Computed values

| Compound | Symmetry | Case | Functional | Remark | Result |
|---|---|---|---|---|---|
| the second transition state in the aqueous cleavage of the Si-O bond of Si(OH)3-OPO(OH)2 (a cluster model of phosphosilicate glass) by HF2⁻ with NH4⁺ | - | 3 further explicit waters, etchant at 1 mol/L, its parts already together, associative path; at this point: Si-O breaks and H transfer | ωB97M-V/SMD//B3LYP-D4 | - | WBI(Si–O_leaving) 0.23; IAO charge on the central Si atom 1.95 e; IAO charge q(O) of the leaving atom -1.01 e |
| Pt-doped (10-11)[1-210] symmetric tilt GB in hcp Ru | - | 0.66 nm² per solute atom | RPBE | only its sign in r2SCAN was checked against measurements | Rice-Wang ΔW_sep per solute, most favorable free-surface site on either side of the fracture (< 0 embrittling) -0.77 eV |
| reaction Mo((CH3)3CN)2(N(CH3)2)2* → Mo(CH3C(CH2)(CH3)N)((CH3)3CN)(N(CH3)2)2* + H* on Mo/Si-terminated tetragonal MoSi2(110) | - | - | rev-vdW-DF2 | - | d(C–H) at the transition state for the bond being cleaved 1.68 Å; magnitude of the TS imaginary frequency with the slab atoms held fixed 885 cm^-1; net adsorbate charge at the transition state from Bader analysis -1.12 e; ZPE correction to E_a,fwd -0.15 eV |
| cleavage of the Ta–O bond by aqueous H2PO4⁻ in the TaO(OH)2-OTaO(OH)2 cluster model of Ta2O5 | - | 3 addl. explicit H2O, 1 M etchant, alt. path (not lowest found), ligand association at the metal first | ωB97M-V/C-PCM//B3LYP-D4 | this method missed its lab check; rough, as a constrained structure stands in for a saddle; the metal has fewer neighbors than in many solids, so may react far more easily than its film; the metal may hold too few waters; ωB97M-V's barriers on metals are below measured ones; forms with a further bridge, which can be much lower, were left out | Gibbs free energy barrier at 25 °C (largest rise from the reactants or any preceding minimum) 91.4 kJ/mol |
| hexagonal GaN (P63mc) with Hf substituting for 6.25% of the Ga atoms (2.7×10²¹ cm⁻³) | - | periodic neutral impurities, r2SCAN lattice of the undoped host, spin-orbit coupling neglected | HSE06 on r2SCAN geometries | this method missed its lab check | c-axis electron conductivity mass of the pristine host under equivalent rigid-band n-type doping 0.567 m₀; rigid-band optical mass m*_opt perpendicular to c of the undoped crystal at matched electron density 0.639 m₀ |
| amorphous In2O3 | - | O atom (neighbours In at 2.10 Å (which has 4 O), In at 2.17 Å (5 O), In at 2.24 Å (6 O), In at 2.41 Å (5 O); 2.57 Å from the defect) at an O vacancy (charge +2; the missing O was bonded to 3 In; nearest metals In at 2.2 Å, In at 2.4 Å, In at 2.6 Å, In at 3.0 Å and In at 3.4 Å) | r2SCAN with half a core hole | such values missed their lab check; a learned potential made the glass | O K-edge absorption onset shift relative to the same atom without the defect -0.13 eV; O K-edge XANES centroid shift (same atom, with defect minus without) -0.04 eV |
| TiB2 (titanium diboride) | #191 | AlB2-type, (0001)[1-100] shear, other stress components relaxed | PBEsol | - | true stress in shear at 1.4% strain 3.86 GPa; true stress in shear at 3.5% strain 9.60 GPa; true stress in shear at 7% strain 18.7 GPa; true stress in shear at 10.5% strain 27.1 GPa; true stress in shear at 14% strain 34.1 GPa; true stress in shear at 17.5% strain 39.9 GPa |
| antipolar orthorhombic Pbca Hf0.5Zr0.5O2 with cation fractions of 12.5% scandium and 6.25% molybdenum | - | fully relaxed Hf13Zr13Sc4Mo2O64 supercell, one special quasi-random structure | HSE06 on r2SCAN+rVV10 geometries | not checked against measurements | relative energy (polar Pca2_1 phase = 0) 4.8 meV per formula unit |